## monoclinic Bi3CoMn2S6 [No. 12]
PBEsol results
density of states within about 0.4 eV of the Fermi level: 0.601 states/eV per atom
spin polarisation near the Fermi level: -53.03 %
shear modulus (Hill average): 17.58 GPa
Young's modulus (Hill average): 49.37 GPa
highest zone-centre vibration of the computed cell: 340.8 cm⁻¹
largest spin moment on one atom: 2.076 μB

## rhombohedral CoV3Hf2 [No. 166], neutral Vac_Hf defect, 24-atom simulation cell
BEEF-vdW results
density of states within about 0.4 eV of the Fermi level: 1.323 states/eV per atom

## chalcopyrite AlCuS2 [No. 122]
HSE06 results
lattice constant a: 5.341 Å
lattice constant c: 10.48 Å
measured: a = 5.31, c = 10.42 Å (chalcopyrite)

## tetragonal Al2Ni2PtCo (110) [No. 99], thickness t = 4.0 Å
PBEsol results
net moment: 0.19 μB per atom

## tetragonal Cr4W3V [No. 123], Ti_V defect, 1 out of 4
PBEsol results
density of states within about 0.4 eV of the Fermi level: 0.595 states/eV per atom

## tetragonal AuPd2Sc5 [No. 140], Hf_Sc defect (12-fold site), 1 out of 20
SevenNet-l3i5 (machine-learned potential) results
substitution energy: 0.40 eV

## hexagonal Cu4NiCa [No. 187], neutral Ni_i defect, 36-site supercell, all Δμ = 0 relative to the elemental phases
r2SCAN results
defect formation energy: 1.71 eV

## ordered AlP0.5As0.5, slab model of the (110) surface, ≈8-Å-thick layer
HSE06 results
theoretical smallest direct gap: 2.212 eV

## hexagonal AlCr2TiC2 [No. 194], Si_C defect, 1 out of 16
r2SCAN results
density of states within about 0.4 eV of the Fermi level: 0.452 states/eV per atom
spin polarisation near the Fermi level: 32.85 %
net spin moment of the cell: 29.57 μB
largest spin moment on one atom: 2.016 μB

## monoclinic TiHf3S7Se [No. 8], neutral V_S defect (site 3 of 7), 36-site supercell, all Δμ = 0 relative to the elemental phases
SevenNet-l3i5 (machine-learned potential) results
remark: doubtful: it includes the strain energy of another functional's geometry
defect formation energy: 2.38 eV

## monoclinic Al4Ni2Co (100) [No. 12], thickness t = 8.7 Å
MACE-MPA-0 (machine-learned potential) results
surface energy: 1.45 J/m²

## Y3ScPt4Ag4 [Cm]
HSE06 results
theoretical band gap: 0.00 eV

## rhombohedral AlNdH6 (11-20) [No. 166], thickness t = 6.3 Å
PBEsol+SOC results
net moment: 0.37 μB per atom

## monoclinic NiCoRu2Ge4 (010) [No. 8], thickness t = 9.3 Å
BEEF-vdW results
work function: 4.95 eV

## cubic CoRhMnTi (110) [No. 216], thickness t = 6.3 Å
AM05 results
surface energy: 2.43 J/m²

## Nb8Co [I4/mmm]
PET-OMat-S (machine-learned potential) results
remark: without LO-TO splitting
top optical phonon: 221 cm⁻¹

## tetragonal NbZr5CN5 [No. 123], Ta_Nb defect, 1 out of 4
r2SCAN results
lattice constant a: 3.235 Å
lattice constant c: 13.77 Å
mean distance from the doped site to its 6 nearest neighbours: 2.232 Å
change in volume per atom: -0.087 %

## tetragonal Fe2GdB2 (100) [No. 139], thickness t = 7.2 Å
HSE06 results
net moment: 2.20 μB per atom

## YTaN2 [R-3m], (10-10) surface, 4.6 Å film
r2SCAN results
mean distance to the nearest neighbour: 2.053 Å
distance between the film's outermost nuclei: 3.684 Å
shortest distance between two atoms: 1.853 Å

## tetragonal Ni2CoV3 (110) [No. 123], thickness t = 3.5 Å
r2SCAN+rVV10 results
density of states within about 0.2 eV of the Fermi level: 1.334 states/eV per atom

## MnGe2Cl6 [C2/m]
LDA results
theoretical widest gap near the Fermi level: 1.436 eV
theoretical gap between filled and empty levels: 1.436 eV

## orthorhombic ordered Hg0.4Zn0.6S [No. 44]
HSE06 results
theoretical band gap: 1.62 eV

## hexagonal SnZrHf (10-10) [No. 189], thickness t = 20.0 Å
r2SCAN+SOC results
density of states within about 0.2 eV of the Fermi level: 0.688 states/eV per atom

## stannite Ag2CdGeSe4 [I-42m], (100) surface, 11.7 Å film
HSE06 results
surface energy: 0.47 J/m²

## rhombohedral LaOH (11-20) [No. 166], thickness t = 8.0 Å
r2SCAN+D4+SOC results
theoretical smallest direct gap: 3.365 eV

## tetragonal Ga6Sr [No. 123], neutral V_Ga defect (3-fold site), 28-atom simulation cell
PBEsol results
mean outward shift of the defect site's first shell of neighbours: -0.502 Å
largest shift of a host atom: 1.000 Å

## trigonal SnCsSbBr6 (11-20) [No. 149], thickness t = 3.7 Å
PET-OMAD-S (machine-learned potential) results
surface energy: 0.15 J/m²

## Tl2CO3 [C2/m], (001) surface, 19.2 Å film
LDA results
ionization potential: 5.77 eV

## rhombohedral Ni4PdCo2 (11-20) [No. 160], thickness t = 5.0 Å
r2SCAN results
density of states within about 0.2 eV of the Fermi level: 1.021 states/eV per atom
spin polarisation near the Fermi level: -64.66 %
largest spin moment on one atom: 2.053 μB

## hexagonal ZnCaGe (11-20) [No. 194], thickness t = 8.5 Å
HSE12 results
remark: doubtful: it includes the strain energy of another functional's geometry
surface energy: 1.08 J/m²

## rhombohedral SnCd2Pb2S5 [No. 166], N_S defect (next to 3 Cd and 3 Pb), 1 out of 20
PBEsol results
remark: doubtful: the cells may differ in a second way, such as a distortion that only some of them made, so their differences needn't come from the stated change
theoretical widest gap near the Fermi level: 0.444 eV

## cubic SnRa2 (111) [No. 225], thickness t = 14.7 Å
PBEsol results
surface energy: 0.30 J/m²